First-principles data

crystal  space group  theory  result
LiSrLaS₃  Pnma, No. 62  r2SCAN shifted to the HSE06 gap  index of refraction along a at a wavelength of 589 nm 2.43; refractive index along the b axis at 589 nm 2.39; refractive index nc at 589 nm 2.44
MnPd₁₅Sn₄  P4/mmm, No. 123  r2SCAN  net magnetization 0.24 μB per atom
GeSi2As4  I-42m  r2SCAN  average Bader volume of Ge 19.3 Å³; average Bader volume of Si 15.3 Å³; average Bader volume of As 26.6 Å³
LaMgRh2Ga2  P-3m1  r2SCAN  La 5d orbital occupancy per atom 2.0; band center ε_5d − EF of occupied La states -2.03 eV; La 4f orbital occupancy per atom 0.1; band center ε_4f − EF of occupied La states -1.56 eV; Rh 4d orbital occupancy per atom 8.5; band center ε_4d − EF of occupied Rh states -2.47 eV